## hafnon (HfSiO4), F_O-F_O associate, charge +1, spin 1/2, about C2 symmetry, nucleus: Si with 2 O at 1.63 Å and 2 F at 1.79 Å, with the most spin
DFT-HSE06 results
remark: this charge is never the stable one; the isotropic part lacks core polarization
principal ²⁹Si hyperfine value (smallest in size): -1324 MHz
principal ²⁹Si hyperfine value (middle in size): -1330 MHz
principal ²⁹Si hyperfine value (largest in size): -1485 MHz

## aqueous acid hydrolysis with H3O⁺ of the Ti–O bond of Ti(OH)3–OSi(OH)3 (cluster model of Ti silicate), hydrolysis in 1 M etchant with 3 extra explicit solvent waters
ωB97M-V/SMD//B3LYP-D4 results
remark: this method missed its lab check; includes the metal's uptake of water; the metal may hold too few waters; forms with a further bridge, which can be much lower, were left out
Gibbs energy of the reactant complex relative to the separated reactants (25 °C): -8.2 kJ/mol
Gibbs energy of the transition state relative to the separated reactants (Ti-O breaks, 25 °C): 25.6 kJ/mol
Gibbs energy of the product complex relative to the separated reactants (25 °C): 13.1 kJ/mol

## amorphous oxide of Ga and Zn in the atomic ratio 1:1, O atom (neighbours Ga at 1.83 Å (which has 4 O), Ga at 1.90 Å (4 O), Ga at 2.12 Å (4 O); 2.57 Å from the defect) at interstitial H (charge -1; as H on metal; nearest metals Ga at 1.5 Å, Zn at 2.1 Å, Ga at 2.7 Å, Zn at 2.9 Å and Ga at 3.1 Å)
HSE06 ΔSCF on r²SCAN geometries results
remark: not checked against measurements; a learned potential made the glass; usually not the lowest form at this charge; includes a lasting rearrangement of the glass; without the cell's charged background, about 0.2 eV higher per unit of positive charge
core-level O 1s binding-energy shift (relative to its element's mean in the defect-free film): 0.24 eV

## W (Im-3m), ordered alloy with Ir substituting for 1 of 16 W atoms, neutral W15Ir supercell, space group Pm-3m, uniaxial tension along [100], transverse stresses relaxed
DFT-r2SCAN results
remark: not checked against measurements; earlier instabilities weren't tested
ideal tensile strength (first peak of the true stress): 25.6 GPa
engineering tensile strain at the peak stress: 12.5 %
change in the ideal tensile strength from the pure host's: -20.8 %

## amorphous oxide of Ga and Zn in the atomic ratio 1:5, O atom (of those within 4 Å) whose 1s level changes most at an O vacancy holding one H (charge -1; with two electrons trapped on metals)
HSE06 ΔSCF on r²SCAN geometries results
remark: not checked against measurements; a learned potential made the glass; some sites may ionize in a larger cell; some sites aren't minima in HSE06; most sites are probably less stable than at charge +1
scatter (1σ) of the core-level O 1s binding-energy shift (over 25 sites): 0.51 eV

## ferroelectric orthorhombic HfO2, F_O-N_O associate, charge +1, spin 1/2, on the O site with 3 Hf at a mean 2.10 Å and the O site with 3 Hf at a mean 2.10 Å, about C1 symmetry, nucleus: Hf with 6 O at 2.03 to 2.28 Å and 1 N at 2.20 Å, 2.2 Å from the atom with the most spin
DFT-HSE06 results
remark: the electron may be partly the host's own
net spin on the atom (in its Voronoi cell): -0.006 electrons
net s spin on the atom (in its PAW sphere): -0.001 electrons
net d spin on the atom (in its PAW sphere): -0.008 electrons

## SiO2(101) (α-cristobalite, 4.9 single silanols/nm²), band of the antisymmetric Si-O stretch of O bonded to two Si (one mode per cell) at the reacting site after the step O-H* + Si(nPr)(OMe)3 → O-Si(OMe)3* + C3H8, A_cell = 1.6 nm²
rev-vdW-DF2 results
remark: the product may have lower forms
mean length of the stretching bonds: 1.625 Å

## Zr-N bond-breaking reaction in wet etching of an oxidized zirconium nitride surface (modeled as the cluster Zr(OH)3-NHZr(OH)3) by aqueous HCl, explicit solvation by 3 extra waters, 1 molar etchant in preassociated form, bond from metal to entering group formed first
r²SCAN-D4/SMD//B3LYP-D4 results
remark: this method missed its lab check; includes the metal's uptake of water; the metal may hold too few waters; forms with a further bridge, which can be much lower, were left out
Gibbs energy of the second transition state relative to the separated reactants (Zr-N breaks, 25 °C): -128.5 kJ/mol